Computed values

At the HSEsol level, Ni2Fe2Co2Pd (Pm) (Pm order with 42% unlike pairs) (remark: doubtful: it includes the strain energy of another functional's geometry) shows an energy measured from that of the Pm ordering with an unlike-pair fraction of 46% of -9.898 meV atom⁻¹.